When an In atom (bonded to 5 O at 2.07 to 2.36 Å) in amorphous InGaZnO4 (cooled at 270 K/ps) (defect-free, quenched sample 1) is calculated with DFT (r2SCAN) (remark: such values missed their lab check, which had only other elements; a learned potential made the glass; the sign means little, as η is near 1), the ¹¹⁵In quadrupolar coupling constant C_Q is -123 MHz and the quadrupolar asymmetry parameter η_Q is 0.94.

When the reaction Ta(NtBu)(NMe2)3 → Ta(NMe2)3* + NtBu* (Ta(NtBu)(NMe2)3 = (tert-butylimido)tris(dimethylamido)tantalum) on bare Ru(0001) (1.01 nm² cell) is calculated with RPBE//r2SCAN+rVV10 (remark: not checked against measurements), the reaction energy to the adsorbed products, relative to the separated reactants is 1.02 eV.

When (0001) cleavage through a layer of substitutional Ti on Co sites in Co (#194) (Γ_Ti = 4.78 nm⁻² (1 per 4 primitive 2D cells), cell charge q = 0, cleaved between atomic planes spaced by 1.98 Å) is calculated with DFT-PBEsol (remark: not checked against measurements), the Griffith work of fracture after relaxation (both fracture surfaces together) is 4.96 J/m2.

When a lone Ir adatom on a double pseudomorphic Ru layer supported on Ir(111) is calculated with r2SCAN+rVV10 (remark: the program warned about an electronic state; the added element's arrangement is assumed), the energy in the hcp hollow less that in the fcc hollow is -0.446 eV.

We ran r2SCAN with a full core hole on an O atom (neighbours Zn at 1.91 Å (which has 4 O), Zn at 1.93 Å (3 O), In at 2.19 Å (5 O), In at 2.41 Å (6 O); 3.43 Å from the defect) at an O vacancy (charge +2; the missing O was bonded to 2 In and 1 Zn; nearest metals In at 2.0 Å, In at 2.1 Å, Zn at 2.8 Å, Zn at 3.3 Å and Zn at 3.5 Å) in amorphous In-Zn oxide (In:Zn = 1:1) (1 eV broadening, energy scale calibrated to ZnO's measured peak) (remark: not checked against measurements; a learned potential made the glass) and found that its O K-edge XAS peak cross-section (1st of 3 peaks) is 1.15 Mb, its σ_abs at O K-edge peak 2 of 3 is 0.62 Mb and its O K-edge XANES peak cross-section (peak 3 of 3) is 0.39 Mb.

When Ag_Ir in IrSi(011) (Si-terminated, site depth 0.6 Å) (c > a > b cell setting) is calculated with rev-vdW-DF2 (remark: this method missed its lab check on pure metals), the E_sub (Ag replacing Ir, solid Ag and Ir as references) is 0.85 eV and the segregation energy E_seg with respect to the same type of site at a depth of 3.5 Å (negative if this site is favoured) is -0.43 eV.

When Mn segregated at the Σ9 (221)[1-10] symmetric tilt grain boundary in fcc Cu (solute on the roomiest Cu site, 0.77 nm² of boundary per solute atom) is calculated with DFT (r2SCAN) (remark: this method missed its lab check), the segregation energy relative to a substitutional site in bulk Cu (negative = favorable segregation) is -0.11 eV.

We ran hybrid DFT (HSE06) on the (Ge_Si + Fe_i) complex in diamond cubic Si (charge +1, spin 3/2, about Cs symmetry, nucleus: Si with 4 Si at 2.35 to 2.39 Å and 1 Fe at 2.78 Å, 2.78 Å from the atom with the most spin, mean of 2 alike) and found that its net spin within the atom's Voronoi cell is -0.018 electrons, its s-orbital spin population in the atom's PAW sphere is 0.001 electrons, its site-projected net spin of p character (PAW sphere) is -0.010 electrons and its d contribution to the site's PAW-sphere spin magnetisation is 0.002 electrons.

When an O atom (in MoO2; bonded to Mo, and to 2 Mo of the surface) of the adsorbed product of the step MoO2Cl* → MoO2* + Cl* (earlier: MoO2Cl2 dissociates at its bond to Cl) on clean Mo(110) surface (adsorbed at an areal density of 0.89/nm²) is calculated with r2SCAN ΔSCF on r2SCAN+rVV10 geometries (remark: not checked against measurements; the product may have lower forms), the O 1s core-electron binding energy shift (ΔCEBE) relative to O bound to Mo in an isolated MoO2Cl2 molecule once the adsorbate-free substrate's work function is added is -3.55 eV, the initial-state O 1s chemical shift referenced to Mo-bonded O in the free MoO2Cl2 molecule, after adding the surface's pre-adsorption work function is -0.50 eV and the O 1s BE shift due to final-state effects, referenced to O bound to Mo in MoO2Cl2 vapor (WF of the adsorbate-free surface added to the BE) is -3.05 eV.

We ran transition-state theory on ωB97M-V//PBE0-D3(BJ) on the gas-phase reaction MgMe2 + H2O → MgMe(OH) + CH4 (remark: not checked against measurements; the reactants first form a complex; the barrier from the reactants' complex may be much higher) and found that its lg(k′/s⁻¹) at 200 °C and 100 Pa coreactant partial pressure, pseudo-first-order is 6.9, its lg(k′/s⁻¹) at 300 °C and 100 Pa coreactant partial pressure, pseudo-first-order is 6.4 and its lg(k′/s⁻¹) at 400 °C and 100 Pa coreactant partial pressure, pseudo-first-order is 6.0.

When the Si_N defect in beta-Si3N4 (#176) (3-fold Si-coordinated N site, mean distance 1.73 Å, total magnetic moment 1 μB for q = +2 and 0 μB for q = +1) is calculated with HSE06 + one-dimensional multiphonon theory (remark: such values missed their lab check badly, and real capture can be far faster), the hole capture cross section by direct multiphonon emission at 300 K for the defect in charge state +1 is 7e-23 cm², the hole capture cross section by direct multiphonon emission at 150 K for the defect in charge state +1 is 3.9e-24 cm², the hole capture cross section by direct multiphonon emission at 450 K for the defect in charge state +1 is 3.2e-22 cm², the direct multiphonon hole capture coefficient at 300 K for the defect in charge state +1 is 8.1e-16 cm³/s and the activation energy of the hole capture cross section near 300 K for charge state +1 is 0.10 eV.

When a Zn atom (bonded to 4 O; 3.03 Å from the defect) at interstitial H (charge -1; as H on metal; nearest metals In at 2.0 Å, In at 2.0 Å, In at 2.3 Å, Zn at 3.0 Å and Zn at 3.0 Å) in amorphous In-Ga-Zn oxide (In:Ga:Zn = 4:2:3) is calculated with DFT (r2SCAN) (remark: such values missed their lab check; a learned potential made the glass; usually not the lowest form at this charge; includes a lasting rearrangement of the glass), the ⁶⁷Zn quadrupolar coupling constant C_Q is 26.9 MHz and the quadrupolar asymmetry parameter η_Q is 0.89.

When a Zn atom (neighbours O at 1.97, 2.02, 2.12 and 2.17 Å; H at 1.71 Å; nearest metal Ga at 2.74 Å; 1.71 Å from the defect) at interstitial H (charge -1; as H on metal; nearest metals Zn at 1.7 Å, Ga at 1.8 Å, In at 2.6 Å, Ga at 3.2 Å and Zn at 3.2 Å) in amorphous In-Ga-Zn oxide (In:Ga:Zn = 3:1:2) is calculated with HSE06 on r2SCAN geometries (remark: such values missed their lab check; a learned potential made the glass; usually not the lowest form at this charge), the ⁶⁷Zn quadrupolar coupling constant C_Q is -11.1 MHz and the quadrupolar asymmetry parameter η_Q is 0.54.

When the reaction O-SiPh(OMe)2* + H2O → O-Si(OH)(OMe)2* + C6H6 (co-reactant's ligand exchange; following O-H* + SiPh(OMe)3 → O-SiPh(OMe)2* + MeOH; the grafted Si is bonded to one O of the surface) on α-cristobalite SiO2(101) with 4.9 single silanols per nm² (1.63 nm² cell) is calculated with r2SCAN+rVV10 (remark: not checked against measurements), the binding energy before reaction (negative if bound) is -0.77 eV, the energy of the separated products relative to the separated reactants is -0.87 eV, the reaction energy at the most stable site found, from separated reactants to separated products is -1.10 eV, the reaction energy ΔE, separated reactants → adsorbed products (before desorption) is -1.24 eV and the E_des of the gaseous product is 0.37 eV.

We ran HSE06 (relaxed in HSE06) on the N dopant at the O site of amorphous In-Ga-O with cation ratio In:Ga = 1:5 (site: O, original bonds: O–Ga 1.83 Å, O–Ga 1.95 Å, O–Ga 1.95 Å) (remark: a learned potential made the glass; not checked against measurements, and a related check on crystals missed; one site in one model) and found that its donor ionization energy (0/+) is 1.06 eV, its (-/0) acceptor level below the conduction band is 0.53 eV, its (-/+) transition level above the valence band is 2.37 eV, its (0/+) donor level above the valence band is 2.11 eV and its acceptor ionization energy (-/0) is 2.64 eV.

When NH3 attack on a SiF3-OSi(OH)3 cluster representing SiO2 with Si–O bond rupture in aqueous medium (plus 3 explicit H2O, etchant conc. 1 M, proceeding associatively) is calculated with ωB97M-V/SMD//B3LYP-D4 (remark: this method missed its lab check), the relative Gibbs energy of the pre-reactive complex (25 °C, separated reactants as zero) is 14.6 kJ mol⁻¹, the first transition-state free energy referenced to the reactants at infinite separation (silicon–nitrogen bond formation, 25 °C) is 24.5 kJ mol⁻¹, the ΔG of the first intermediate (adduct) vs. separated reactants at 25 °C is -15.4 kJ mol⁻¹, the Gibbs free energy of TS2 (Si–O bond formation) relative to the separated reactants at 25 °C is 9.3 kJ mol⁻¹, the Gibbs free energy of the second intermediate (adduct) relative to the separated reactants at 25 °C is -15.1 kJ mol⁻¹ and the Gibbs energy ΔG at 25 °C of the third intermediate (an adduct) referenced to infinitely separated reactants is 15.3 kJ mol⁻¹.

We ran RPBE ΔSCF on r2SCAN+rVV10 geometries on a surface Ti atom (bonded to 5 N, and to Cl of the adsorbate; 0.1 Å below the adsorbate-free surface's top heavy atom; one of 5 alike) beside intact adsorbed Si2Cl6 on clean (100)-oriented TiN surface (adsorbed at an areal density of 0.86/nm²) (remark: its lab check passed, but had no case like this; partly dissociated, with a bond stretched by over 18%; its calibration, in a metal, may not carry over) and found that its Ti 2p3/2 core-level binding energy relative to E_F (calibrated against one experimental peak) is 454.94 eV.

We ran r2SCAN-D4//ωB97X-D3(BJ) on the pre-reaction complex of the gas-phase protolysis AlCl3 + (CH3)2NNH2 → Al(CH3N(CH3)NH)Cl2 + HCl (spin multiplicity 1) (remark: not checked against measurements) and found that its relative enthalpy ΔH at 298 K (isolated reactants taken as zero) is -179.4 kJ mol⁻¹.

When the C_N defect in ordered Sc0.125Al0.875N (#8) (ordered alloy, site 4b, coordination 3 Al + 1 Sc, mean host bond length 1.91 Å) is calculated with DFT (r2SCAN) (remark: this charge state isn't settled), the net atomic charge of C from Bader analysis, defect charge state +1 is -1.88 e.

We ran HSE06 on r2SCAN geometries on a Ga atom (neighbours O at 1.81, 1.86, 1.87 and 1.91 Å; nearest metal Ga at 3.05 Å; 4.68 Å from the defect) at an O vacancy (charge +1; the missing O was bonded to 1 Ga and 3 Zn; nearest metals Ga at 1.8 Å, Zn at 2.1 Å, Zn at 2.7 Å, Ga at 2.8 Å and Zn at 3.1 Å) in Ga-Zn-O in the amorphous phase (Ga:Zn at. ratio 1:1) (remark: not checked against measurements; a learned potential made the glass; this method's Ga and In couplings were 30 to 70% too small in two measured radicals; the isotropic part lacks core polarization; this form is never the stable one in HSE06) and found that its ⁶⁹Ga isotropic HFC constant is 45.6 MHz, its principal hyperfine parameter A_ii(⁶⁹Ga), smallest by absolute value is 43.2 MHz, its intermediate-magnitude ⁶⁹Ga A-tensor principal component is 43.8 MHz and its largest-magnitude principal value of the ⁶⁹Ga hyperfine tensor is 49.8 MHz.

When a free-standing (011) film of 8 cation layers cut from polar orthorhombic (Pca21) Hf0.5Zr0.5O2 (polar axis c, Hf and Zr in alternate planes, with 1 × (O replaced by N on the positive face and O replaced by F on the negative face) per 37 Å² cell) is calculated with LDA on r2SCAN+rVV10 geometries (remark: not checked against measurements), the E_surf (mean of both faces, relative to the crystal and free HF and NH3 and H2O at 0 K) is 1.89 J/m2, the energy relative to the bulk monoclinic (P21/c) phase and free HF and NH3 and H2O at 0 K is 596.2 meV per cation, the parent-crystal ΔE vs. bulk monoclinic (P21/c) is 43.3 meV per cation and the vacuum level step across the film (positive-polarization side minus negative-polarization side) is -0.18 eV.

We ran PBE0-D3(BJ)//ωB97X-D3(BJ) on the gas-phase dissociation ZrCpH2 → ZrH2 + Cp (remark: not checked against measurements) and found that its 0 K bond dissociation energy is 4.59 eV.

We ran hybrid DFT (HSE06) on Bi substituting for S in free-standing monolayer 1T-SnS2 (remark: such sites, shapes and spins missed their lab check) and found that its Bader partial charge on the Bi atom, cell charge +1 is 0.83 e, its μ_spin, net, at charge 0 is 1 μ_B, its Bi–Sn bond length to the nearest neighbor (q = 0) is 2.92 Å, its Bader partial charge on the Bi atom, cell charge 0 is 0.14 e, its μ_spin, net, at charge -1 is 0.0 μ_B and its Bi–Sn bond length to the nearest neighbor (q = -1) is 2.89 Å.

We ran r2SCAN+rVV10//rev-vdW-DF2 on the surface reaction CoCl(ads) + H(ads) → Co(ads) + HCl(ads) on Co/Si-terminated CoSi2(110) (remark: the same calculation in rev-vdW-DF2 missed its lab check) and found that its activation barrier with respect to the separately adsorbed reactants is 0.93 eV.

We ran rev-vdW-DF2//r2SCAN+rVV10 on the reaction [C2H6N]* + HfCl4 → Cl* + [C2H6N]HfCl3* at a full inhibitor layer of (dimethylamino)trimethylsilane (bound by SiMe3(NMe2) → SiC3H9* + C2H6N*; 0.8 per nm²) on unpassivated a-HfO2 slab without adsorbates (supercell area of 1.19 nm²) (remark: not checked against measurements; one patch of a glass that a learned potential made; other bonds change too) and found that its reaction energy between isolated reactants and isolated products is -0.28 eV.

We ran r2SCAN on HSE06 geometries on the (Ge_In + N_O) complex in bixbyite In2O3 (charge +3, spin 1/2, on the In site with 6 O at a mean 2.19 Å, about C1 symmetry, nucleus: In with 6 O at 2.11 to 2.33 Å, 3.19 Å from the atom with the most spin) and found that its ¹¹⁵In nuclear quadrupole coupling constant is 223 MHz and its net spin within the atom's Voronoi cell is 0.007 electrons.

When the reaction [NbOCl(OH)3(H2O)]⁻(aq) ⇌ [NbOCl(OH)4]²⁻(aq) + H⁺(aq) is calculated with DLPNO-CCSD(T)/CBS//B3LYP-D4 plus ωB97M-V/SMD solvation with no outer waters and a literature proton hydration energy (remark: the same calculation in ωB97M-V/SMD missed its lab check; the method's mean absolute error on like measurements is 4.4 log units), the acid dissociation exponent at 25 °C is 11.6.

We ran rev-vdW-DF2 on the reaction CH2N* → HCN* + H* on Ru/Si-terminated CsCl-type RuSi(110) (remark: not checked against measurements) and found that its ΔE_rxn (species adsorbed separately) is 1.11 eV.

When Ni diffusion along the Σ9 (114)[1-10] symmetric tilt grain boundary in bcc W is calculated with DFT (r2SCAN) (remark: this method missed its lab check; may depend on the cell's width), the activation energy for diffusion along [22-1] (including any defect formation energy) is 4.49 eV, the minimum activation energy over directions, referenced to bulk diffusion is -3.16 eV and the activation enthalpy of s·δ·D_gb relative to volume diffusion, lowest-energy direction is -4.86 eV.

When B on Al's site in In3AlAs4 (P-43m) (an ordered alloy, with the pure elements as reservoirs) is calculated with rev-vdW-DF2 with HSE06 band edges (remark: not checked against measurements), the formation energy (E_F = E_g/2) is 2.00 eV and the preferred defect charge q with the electron chemical potential at mid-gap is 0.00 e.

When an S atom (in SH; bonded to H, and to Al of the surface) of reacted H2S (split into SH (on Al) and H (on O)) on bare α-Al2O3(0001) (coverage 0.73 per nm²) is calculated with r2SCAN ΔSCF on r2SCAN+rVV10 geometries (remark: not checked against measurements; other products may be lower), the S 2p3/2 CLS relative to S coordinated to 2 H in an isolated H2S molecule is -3.25 eV, the S 2p3/2 XPS shift due to initial-state effects, relative to S with 2 bonded H neighbors in H2S vapor is -1.64 eV and the final-state component ΔE_final of the S 2p3/2 shift from S bonded to 2 H in H2S gas is -1.61 eV.

We ran DFT (r2SCAN) on an O vacancy near the interface of orthorhombic Hf0.5Zr0.5O2(100) on amorphous SiO2 (5.8 Å into the amorphous SiO2 from interface 2, at a site bonded to 2 Si) (remark: one site in one model; shallow levels aren't counted) and found that its favoured charge state with the Fermi level at the valence band edge of orthorhombic Hf0.5Zr0.5O2 is 2 e and its q_stable at E_F = E_CBM of orthorhombic Hf0.5Zr0.5O2 is 0.00 e.